DFT results

bare RuAl(110), surface Al atom (bonded to 6 Ru and 3 Al, and to C and 2 Co of the adsorbate; level with the adsorbate-free surface's top heavy atom) beside intact adsorbed dicobalt hexacarbonyl tert-butylacetylene, coverage 1.00 per nm² by r²SCAN+rVV10 (remark: partly dissociated, with a bond stretched by over 18%; at best metastable, as a reacted form is lower) -> max. Al-Co bond length (substrate-adsorbate) 2.62 Å